Compound, Symmetry, System, Functional, Result, experiment
triclinic magnesium pyroborate, -, "substitutional N on the O site (NO) (site 1 of 5), with 10% nitrogen", PBE0@PBE, theoretical energy separation between the highest filled and lowest empty states 3.298 eV; total spin moment per cell 1 Bohr magnetons; largest atomic spin magnetic moment 0.301 Bohr magnetons, -
ferroelectric lithium niobate, R3c, -, DFT-r2SCAN, "C44 59.28 GPa; Hill-averaged Poisson ratio 0.258; speed of sound (longitudinal, polycrystalline) 6.666 km s⁻¹; speed of sound (shear waves, polycrystal) 3.807 km s⁻¹; θ_D from the mean sound velocity 573.6 K", "C44 60 GPa (single crystal, constant field), Poisson's ratio 0.25, longitudinal speed of sound 6.57 km/s (acoustic velocity for backward Brillouin scattering), transverse speed of sound 3.777 km/s (trigonal, single crystal, 293 K, Hill average of single-crystal constants, adiabatic, resonance), Debye temperature 560 K (calorimetric, approximate; same value from elastic constants)"
rhombohedral Li4CaCdGe2, R-3m, "substitutional Sc on the Ca site (ScCa), 1 in every 4 substituted", DFT-PBEsol, density of states within about 0.4 eV of the Fermi energy 0.265 states/eV per atom, -
monoclinic Zn5S3Te2, C2, -, HSE06@PBE, theoretical bandgap 2.53 eV, -